Calculated properties

We ran optPBE-vdW on Ge3SbO4F3 (R3) (on the lattice of Ge3PO4F3) and found that its computed smallest direct gap is 2.751 eV.

When CrO2Cl2 (P21) is calculated with LC-ωPBE, the computed smallest direct gap is 9.096 eV.